First-principles data

indium tin telluride In2SnTe in I-42d, No. 122
functional: r2SCAN, without spin-orbit coupling, at 300 K
electron effective mass for density of states calculations: 0.02 m_e
hole density-of-states effective mass: 1.05 m_e

lead scandium telluride PbSc2Te4 in Pnma, No. 62
functional: r2SCAN+rVV10
electron effective mass for density of states calculations: 0.95 m_e
hole density-of-states effective mass: 0.54 m_e
smallest vertical gap to the next band up among states near the conduction band edge: 0.00 eV
lightest principal electron mass: 0.59 m_e
maximum directional electron effective mass: 0.72 m_e
absolute CBM offset between spin channels: 0.00 eV

potassium magnesium tin telluride K2MgSnTe4 in I-42m, No. 121
functional: a calculation of effective masses (r2SCAN on HSE06's structure, without spin-orbit coupling)
electron effective mass for density of states calculations: 0.43 m_e
hole density-of-states effective mass: 2.22 m_e
average hole effective mass: 0.76 m_e
smallest vertical gap to the next band up among states near the conduction band edge: 2.15 eV
lightest principal electron mass: 0.43 m_e
maximum directional electron effective mass: 0.49 m_e

potassium tin oxide KSnO2 in P-1, No. 2
functional: r2SCAN+rVV10
electron effective mass for density of states calculations: 1.11 m_e
hole density-of-states effective mass: 3.34 m_e
smallest vertical gap to the next band up among states near the conduction band edge: 0.08 eV
lightest principal electron mass: 0.50 m_e
maximum directional electron effective mass: 2.51 m_e
absolute CBM offset between spin channels: 0.00 eV